First-principles data

adsorbed CF2 on a bare monoclinic ZrO2 (001) surface (molecularly adsorbed at 0.93 per nm²) was studied in r2SCAN+rVV10 (remark: the surface is metastable, as it has a lower form; at best metastable, as a reacted form is lower in r2SCAN+rVV10; a bond of the surface opens), where its net Bader charge of the adsorbate equals -0.12 e and its adsorption-induced change in vacuum level, ΔE_vac equals 0.52 eV. Within HSE06, Cd on Ga's site next to S on N's site in wurtzite GaN (P63mc) (charge +1, spin 1/2, about C1 symmetry, nucleus: Ga with 4 N at 1.92 to 1.96 Å, 5.21 Å from the atom with the most spin) (remark: the isotropic part lacks core polarization) is found to have a ⁶⁹Ga isotropic hyperfine coupling of -27.0 MHz and a Ga-69 dipolar hyperfine constant A_dip (A∥ = A_iso + 2A_dip) of 2.90 MHz. The reaction AsH2* → AsH* + H* (decomposition of an adsorbed fragment; the group's H moves to a surface Sb atom that is three or more bonds from its site, and its As atom bonds to a surface Ga atom that is two bonds from its site) at two bonded surface atoms (Ga-AsH2 and Sb-H) on otherwise clean (110)-oriented GaSb surface (1.58 nm² surface cell) was studied in r2SCAN+rVV10 (remark: this method missed its lab check on barriers; the surface rearranged as it relaxed), where its barrier height equals 1.57 eV and its reverse barrier height Eb,rev equals 0.19 eV. Substitutional beryllium in diamond (C) (q = +1, S = 3/2, without phonon–carrier scattering, n_def = 1×10²⁰ cm⁻³) was studied in PBEsol (partly with r2SCAN force constants) + T-matrix and Boltzmann transport (remark: the same calculation in r2SCAN missed its lab check on dopants that give free carriers; leaves out scattering by the defect's spin or reorientation; from a small supercell, whose images affect the defect strongly), where its mode-averaged phonon-defect scattering rate at ν = 4 THz equals 0.30 ns⁻¹, its mode-averaged phonon-defect scattering rate at ν = 6 THz equals 1.5 ns⁻¹, its mode-averaged phonon-defect scattering rate at ν = 8 THz equals 5.1 ns⁻¹, its mode-averaged phonon-defect scattering rate at ν = 12 THz equals 33 ns⁻¹, its mode-averaged phonon-defect scattering rate at ν = 16 THz equals 160 ns⁻¹ and its mode-averaged phonon-defect scattering rate at ν = 24 THz equals 96 ns⁻¹. the Cl adatom defect in free-standing monolayer WTe2 (2H phase) was studied in HSE06 (remark: not checked against measurements), where its binding energy of the free neutral atom to the sheet (positive if bound) equals 1.05 eV. Within r2SCAN-D4//ωB97X-D3(BJ), the gas-phase dissociative ionization e⁻ + MoCl5(SMe) → MoCl5 + SMe⁺ (rearranged) + 2 e⁻ (remark: not checked against measurements) is found to have a minimum energy thermochemically required for the reaction at 0 K of 8.82 eV. Within r2SCAN+rVV10, polar orthorhombic (Pca21) HfO2 with La on 6.25% of the cation sites and compensating vacancies on 1.56% of the O sites (single-domain (111) epitaxial film at +3% in-plane biaxial strain, single Hf30La2O63 SQS, 1 ∥ long axis, 3 ∥ polarization defined relative to the fluorite phase) (remark: not checked against measurements) is found to have a second-order elastic constant C11 of 167 GPa, a second-order elastic constant C22 of 323 GPa, a second-order elastic constant C33 of 334 GPa, a second-order elastic constant C23 of 85 GPa, a second-order elastic constant C13 of 26 GPa and a second-order elastic constant C12 of 40 GPa. Si migration by the interstitial mechanism in ZrB2 (P6/mmm) was studied in optB86b-vdW on r2SCAN geometries (remark: not checked against measurements; may not be converged with the cell's size; a lower path may be missing), where its formation energy of the highest transition state for Si migration, referenced to bulk Si equals 11.50 eV.